DFT results

random zinc-blende Ga0.75In0.25Sb alloy / r2SCAN / average net atomic charge of Ga from Bader analysis 0.39 e / average net atomic charge of In from Bader analysis 0.51 e / average net atomic charge of Sb from Bader analysis -0.42 e
additional F atom in a-Ti42Si8N50, in one cell, at the highest saddle of the easiest endless path, with nearby atoms Si 1.71, Ti 2.23, Ti 2.40, Ti 2.42 Å away, without zero-point energy / RPBE on rescaled r2SCAN geometries (remark: not checked against measurements; a most stable site has a host atom moved to another place, and a lower one may have been missed; for H in metallic glasses such barriers are mostly above the measured ones; a learned potential made the glass) / activation energy for diffusion 2.62 eV